compound & space group & case & theory & remark & result \\
\hline
Mg2ZnSe2S & Cmc21 & S vacancy & r2SCAN with HSE06 band edges & - & unpaired electrons (charge +2) 0.00; unpaired electrons (charge 0) 0.00; unpaired electrons (charge -1) 1 \\
CsOH·2H2O & Pca21 & interstitial Li & r2SCAN with HSE06 band edges & further charges may be stable & unpaired electrons (charge +1) 0.00; unpaired electrons (charge 0) 1 \\
K$_{3}$Ge(OH)S$_{3}$·H$_{2}$O & No. 2 & K vacancy, 2i position, fractional coordinates 0.25, 0.74, 0.44 & r2SCAN with HSE06 band edges & further charges may be stable & unpaired electrons (charge 0) 1; unpaired electrons (charge -1) 0.00 \\
scheelite-type scandium vanadate & - & Zr on the Sc site & r2SCAN with HSE06 band edges & further charges may be stable & unpaired electrons (charge +1) 0.00; unpaired electrons (charge 0) 1 \\
InAl2P3 & Cc & interstitial P & r2SCAN with HSE06 band edges & further charges may be stable & unpaired electrons (charge +3) 0.00; unpaired electrons (charge +1) 0.00; unpaired electrons (charge 0) 1; unpaired electrons (charge -1) 0.00 \\
strontium metavanadate (SrV$_{2}$O$_{6}$) & No. 12 & Sr vacancy & r2SCAN with HSE06 band edges & The perfect crystal gains by a distortion that a defect or a carrier set off in another calculation, so it is probably unstable at 0 K, and these numbers are for the undistorted form & unpaired electrons (charge +4) 0.00; unpaired electrons (charge +3) 1; unpaired electrons (charge +2) 0.00; unpaired electrons (charge -2) 0.00 \\
GaLaSr$_{2}$O$_{5}$ & No. 69 & Ga vacancy & r2SCAN with HSE06 band edges & further charges may be stable & unpaired electrons (charge +1) 0.00; unpaired electrons (charge 0) 1; unpaired electrons (charge -1) 0.00; unpaired electrons (charge -3) 0.00 \\
Zn3BeSe4 & I-42m & interstitial Se & r2SCAN with HSE06 band edges & - & unpaired electrons (charge +2) 0.00; unpaired electrons (charge +1) 1; unpaired electrons (charge 0) 0.00; unpaired electrons (charge -2) 0.00 \\
YAgTe2 & P-421m & interstitial Te & r2SCAN+rVV10 with HSE06 band edges & - & unpaired electrons (charge 0) 0.00; unpaired electrons (charge -1) 1; unpaired electrons (charge -2) 0.00 \\
GeSeS & P21/c & interstitial S & r2SCAN+rVV10 with HSE06 band edges & - & unpaired electrons (charge +1) 1; unpaired electrons (charge 0) 0.00 \\
Ca$_{3}$SbBO$_{3}$ & No. 194 & antisite O on the Sb sublattice & r2SCAN with HSE06 band edges & - & unpaired electrons (charge +1) 0.00; unpaired electrons (charge 0) 1; unpaired electrons (charge -1) 0.00 \\
ordered Mg$_{0.5}$Cd$_{0.5}$O & No. 166 & Li on the Mg site & r2SCAN with HSE06 band edges & - & unpaired electrons (charge +1) 0.00; unpaired electrons (charge 0) 1; unpaired electrons (charge -1) 0.00 \\
YPSe$_{3}$S & No. 2 & S vacancy & r2SCAN+rVV10 with HSE06 band edges & further charges may be stable & unpaired electrons (charge +1) 1; unpaired electrons (charge 0) 0.00 \\
Li$_{2}$B$_{6}$O$_{9}$F$_{2}$ & No. 9 & O self-interstitial & r2SCAN with HSE06 band edges & - & unpaired electrons (charge +1) 1; unpaired electrons (charge 0) 0.00; unpaired electrons (charge -1) 1; unpaired electrons (charge -2) 0.00 \\
CaGa2S4 & Fddd & Ga vacancy, site 32h at 0.09 0.3 0.25 & r2SCAN with HSE06 band edges & further charges may be stable & unpaired electrons (charge +3) 0.00; unpaired electrons (charge +1) 0.00; unpaired electrons (charge -1) 0.00; unpaired electrons (charge -2) 1; unpaired electrons (charge -3) 0.00 \\
DyCsS$_{4}$ & No. 125 & N on the S site & r2SCAN+rVV10 with HSE06 band edges & further charges may be stable & unpaired electrons (charge 0) 1; unpaired electrons (charge -1) 0.00 \\